Simulation summary

crystal & symmetry & theory & remark & energy of mixing ΔE_mix (reference states: BiS2 and SbS2, both in space group C2/m) [meV atom⁻¹] \\
\hline
Bi3SbS8 & Cm, monoclinic & rev-vdW-DF2 & - & 2.426 \\
BiSbS4 & Cm, monoclinic & MACE-MPA-0 (machine-learned potential) & doubtful: it includes the strain energy of another functional's geometry & 7.259 \\